{"compound": "triclinic Ca3F11Ta", "space_group": "No. 2", "system": "element: F, temperature: 800, vacancies: 0", "method": "PET-MAD corrected by r²SCAN+rVV10, by classical dynamics", "remark": "an upper limit", "log₁₀ F tracer diffusivity (or upper bound) in the defect-free crystal at 800 K from MD with a DFT-corrected potential [cm²/s]": -7.08, "log σ_ion (or upper bound) for F in the ideal lattice at T = 800 K [log₁₀ of S/cm]": -1.98}
{"compound": "triclinic F13Nb2Sc2", "space_group": "No. 2", "system": "element: F, temperature: 800, vacancies: 0", "method": "PET-OMat corrected by r²SCAN, by classical dynamics", "remark": "from simulated cells that differ widely", "log₁₀ F tracer diffusivity (or upper bound) in the defect-free crystal at 800 K from MD with a DFT-corrected potential [cm²/s]": -6.25, "activation energy for F diffusion in the perfect crystal from MD with a DFT-corrected potential [eV]": 0.34}
{"compound": "monoclinic BaF5La", "space_group": "No. 15", "system": "element: F, temperature: 800, vacancies: 0", "method": "PET-MAD corrected by r²SCAN+U, by classical dynamics", "remark": "from simulated cells that differ widely", "log₁₀ F tracer diffusivity (or upper bound) in the defect-free crystal at 800 K from MD with a DFT-corrected potential [cm²/s]": -7.58}
{"compound": "t-barium tin tetrafluoride", "system": "element: F, temperature: 800, vacancies: 0", "method": "PET-MAD corrected by r²SCAN+U, by classical dynamics", "log₁₀ F tracer diffusivity (or upper bound) in the defect-free crystal at 800 K from MD with a DFT-corrected potential [cm²/s]": -5.48, "log σ_ion (or upper bound) for F in the ideal lattice at T = 800 K [log₁₀ of S/cm]": -0.23, "activation energy for F diffusion in the perfect crystal from MD with a DFT-corrected potential [eV]": 0.43}